Simulation summary

Formula & Symmetry & Case & Method & Remark & Mean density of states in a window of roughly ±0.2 eV centred on E_F [states/eV per atom] \\
\hline
Zr2Pt2Ga(100) surface & C2/c & film thickness 17.7 Å & DFT (LDA) & - & 0.803 \\
Nb3Ir4Zn & P4/mmm & - & DFT-r2SCAN & - & 0.760 \\
Ti4RuPd & P4/mmm & (101) surface, 11.7 Å film & DFT-r2SCAN & - & 0.852 \\
Mg5Rh6Te(010) surface & Cmmm & film thickness 19.7 Å & DFT-r2SCAN & - & 0.355 \\
Pd8Cu2In(100) surface & C2/m & film thickness 6.6 Å & SOGGA & - & 1.000 \\
Pd4Au3(001) surface & Immm & film thickness 9.9 Å & BEEF-vdW & - & 1.118 \\
MgSnP(100) surface & P4/nmm & film thickness 4.4 Å & DFT-PBEsol & doubtful & 0.239 \\
TaNbAgS4 & P3m1 & - & HSE06+D3(BJ) & - & 0.297 \\
SrIn2Bi & Pmmn & (100) surface, 9.7 Å film & DFT-r2SCAN & - & 0.316 \\
W2Mo3 & I4/mmm & - & MVS & - & 0.481 \\
SbSe2 & P-3m1 & freestanding sheet, 5-layer slab & rev-vdW-DF2 & - & 0.596 \\
BaBi3(311) surface & Pm-3m & film thickness 7.6 Å & HSE12s & doubtful & 0.446 \\